Simulation summary

r2SCAN gives Zr5FeAu2 [I4/mcm] a density of 9.42 g/cm³, an E_hull (compound itself excluded from the hull) of 8 meV/atom, a cohesive energy of 5.37 eV per atom and an electronic density of states at the Fermi level N(EF) of 0.84 per eV per atom.
r2SCAN predicts that BaGeO2(SO4) [P21/m, monoclinic] has a density of 4.54 g/cm³, an E_hull (compound itself excluded from the hull) of 134 meV/atom and a cohesive energy of 4.99 eV per atom.